DFT-r2SCAN predicts that TaNb2Ru intermetallic (F-43m) has a near-Fermi-level density of states (DOS, window half-width ≈ 0.2 eV) of 0.588 states/eV per atom, a ⟨vF⟩ of 5.101 10⁵ m/s, an orientationally averaged unscreened plasma frequency of 5.822 eV and a direction-averaged ρλ of 9.607 10⁻¹⁶ Ω m².
HSEsol predicts that Al1 As1 B3 Sb3 (R3m) (same cell size and shape as B3AlPSb3) has a near-Fermi-level density of states (DOS, window half-width ≈ 0.2 eV) of 0.149 states/eV per atom.
DFT-r2SCAN gives barium nickel sulfide (Ba2Ni3S5) (Cmmm) a near-Fermi-level density of states (DOS, window half-width ≈ 0.2 eV) of 0.351 states/eV per atom, a spin polarization P close to the Fermi level of -47.15 % and a maximum spin magnetic moment on a single atom of 1.181 μ_B.
GFN1-xTB (tight binding) predicts that silver copper iodide (AgCu2I4) (P-42m) (biaxially strained by +1.2% in the (001) plane) (remark: doubtful: the average over energy may be far from the value at the Fermi level itself, and can even change the other way) has a near-Fermi-level density of states (DOS, window half-width ≈ 0.2 eV) of 1.229 states/eV per atom.